Calculated properties

formula, space group, case, theory, remark, result, experiment
rock-salt YN, -, "(110) face, 10.4 Å slab", PBE, -, IP 2.89 eV, -
Zn3Hg2MgO6, C2, -, MACE-MPA-0+D3(BJ) (machine-learned potential), -, average volume per atom 13.8 Å^3/atom, -
Sn3Si2CGe4, Imm2, "(100) surface, 8.0 Å film", PBE+D3(BJ), -, average DOS within approximately ±0.2 eV of the Fermi level 0.398 states/eV per atom, -
TiO2(B), -, "(001) face, 12.5 Å slab", MACE-MPA-0+D3(BJ) (machine-learned potential), -, surface energy γ 0.65 J/m^2, "TiO2 (rutile, P42/mnm): mean surface energy = 2.2 J/m² (calorimetry)"
GaAl2In3N6, Cm, "neutral Al antisite on the In site (Al_In) (site 1 of 2), relative to the pure elements, supercell of 36 atoms", PBE+D4, doubtful: it includes the strain energy of another functional's geometry, E_form -3.46 eV, -
TiHfSe4, P-3m1, "neutral O interstitial defect (O_i), 24 atoms/cell", r2SCAN+D3(BJ), -, average DOS within approximately ±0.4 eV of the Fermi level 0.244 states/eV per atom, -
Sn3SiGe4, P-43m, -, PBE, -, vL (polycrystal) 4.334 km s⁻¹; S-wave velocity of the polycrystalline material 2.564 km s⁻¹; Debye temperature from elastic wave velocities 279.2 K, -
anti-rutile Ti2N, -, "(100) face, 12.4 Å slab", PBE, -, surface energy γ 2.79 J/m^2, -
ZnMg3S4, P-6m2, -, HSEsol, -, computed max. energy gap near EF 2.698 eV; computed energy gap between occupied and unoccupied states 2.698 eV, -
WC-type NbN, -, "(11-20) face, 11.7 Å slab", r2SCAN+rVV10, -, work function Φ 4.23 eV, NbN (phase not stated): work function = 3.92 eV
GaBSbP, I212121, -, PBE, -, average volume per atom 19.3 Å^3/atom, -
MoW2GeSi5, Cm, "(010) face, 4.6 Å slab", PBEsol, -, work function Φ 4.68 eV, -
ZnMg3Cd2O6, Cm, -, PBE, -, electron effective mass m* 0.24 mₑ, -
CaMgCl4, C2/m, -, PBE+D3(BJ), -, average volume per atom 24.9 Å^3/atom, -
Rh, Fm-3m, "(111) face, 4.4 Å slab", r²SCAN, -, average DOS within approximately ±0.2 eV of the Fermi level 1.709 states/eV per atom, -
YRbS2, R-3m, "(11-20) face, 4.1 Å slab", HSE06@PBE, -, IP 5.88 eV, -